CrB3 (space group R-3m) was studied in PET-OMat-S (machine-learned potential) (remark: without LO-TO splitting), where its top optical phonon equals 960 cm⁻¹.
Ag2B2S3Se (space group C2) was studied in DFT-r2SCAN, where its energy of formation equals -0.3 eV per atom.
Within DFT-HSE06, CdMg2Te4Zn (space group P-4m2, No. 115) (+2% (110) biaxial strain) is found to have a calculated smallest direct gap of 2.252 eV.
AlF6La (space group Fm-3m, No. 225) was studied in TM, where its volume equals 18 Å³ per atom.